{"formula": "KLi2NiO2", "sg": "I4/mmm", "xc": "LDA+U", "spin polarization near EF [%]": -100, "largest local spin magnetic moment μ_spin [Bohr magnetons]": 0.784}
{"formula": "TiMo4", "sg": "R-3m", "case": "(0001)-oriented surface, 13.6 Å slab", "xc": "r2SCAN meta-GGA", "theoretical bandgap energy [eV]": 0.00}
{"formula": "La6ZrO12", "sg": "R-3", "case": "O_i⁰, supercell size: 38 atoms, reference: pure elements", "xc": "DFT-LDA", "remark": "doubtful: it includes the strain energy of another functional's geometry", "E_f [eV]": -0.35}
{"formula": "Zr2Ti2CrN5", "sg": "I4/mmm", "case": "(1 1 0)-oriented surface, 8.7 Å slab", "xc": "rMS-RPBEl", "E_vac − EF [eV]": 2.28}
{"formula": "Sr2CoPtO6", "case": "(100) film, about 8 Å thick, with Se for the outermost O", "xc": "HSE06 hybrid DFT", "net spin moment [μB per atom]": 0.37}
{"formula": "MnFeAu4Zn2", "sg": "P4/mmm", "xc": "MACE-MPA-0 (machine-learned potential)", "V/N [Å^3/atom]": 16.1}
{"formula": "Ga2Al3PAs4", "sg": "Imm2", "xc": "DFT-LDA", "theoretical bandgap energy [eV]": 1.18}
{"formula": "B-Ta2O5", "sg": "C2/c", "case": "Na_Ta, 1 in every 8 substituted", "xc": "r2SCAN meta-GGA", "total spin moment per cell [Bohr magnetons]": 4, "largest local spin magnetic moment μ_spin [Bohr magnetons]": 1.255}